First-principles data

the gas-phase reaction SiMe3(NMe2) → SiMe2(NMe2) + Me was studied in ωB97M(2)//PBE0-D3(BJ), where its bond dissociation enthalpy, ΔH_298 equals 384.1 kJ mol⁻¹.

Within CCSD(T)//PBE0-D3(BJ), the gas-phase reaction CoCl2(C2H4) → CoCl2 + C2H4 (remark: a large T1 diagnostic) is found to have a bond dissociation enthalpy, ΔH_298 of 49.1 kJ mol⁻¹.